DFT results

| crystal | symmetry | system | measured | method | remark | result |
|---|---|---|---|---|---|---|
| ordered Ta₀.₅Nb₀.₅N | P6̄ | - | - | MACE-MPA-0 (machine-learned potential) | - | bulk modulus 339 GPa |
| stishovite (silica) | P4₂/mnm | (100) surface, film thickness 6.3 Å | SiO2 (amorphous): electron affinity = 0.9 eV (300 K, approximate) | PBEsol | - | electron affinity 4.18 eV |
| NbTi₃Si₄ | Pmmm | neutral Si antisite on the Nb site (Si_Nb), relative to the pure elements, supercell of 32 atoms | - | SevenNet-l3i5 (machine-learned potential) | - | formation energy 0.14 eV |
| ordered W₀.₅Mo₀.₅O₃ | P4mm | substitutional Ta impurity at the W site (Ta_W), 1/4 substitution | - | r2SCAN | doubtful: the cell's symmetry or starting geometry may have kept it from a lower structure | substitution energy -0.68 eV |
| FeMoSi2 | P21 | - | - | PET-OMat-S (machine-learned potential) | without LO-TO splitting | highest zone-center phonon 439 cm-1 |
| L12 Ni3Fe | Pm-3m | - | saturation moment per atom = 1.2 μB (Cu3Au type, ordered, approximate) | vdW-DF-cx | - | magnetic moment 1.19 μB/atom |
| HfZrS₂Te₂ | Pm | neutral Hf vacancy defect (Vac_Hf) (site 2 of 2), relative to the pure elements, supercell of 24 atoms | - | LAK | doubtful: it includes the strain energy of another functional's geometry | formation energy 4.50 eV |
| MnP-type palladium monogermanide (100) | Pnma | film thickness 8.8 Å | - | PBE | - | mean distance to the nearest neighbour 2.516 Å; distance between the film's outermost nuclei 7.836 Å; shortest distance between two atoms 2.476 Å |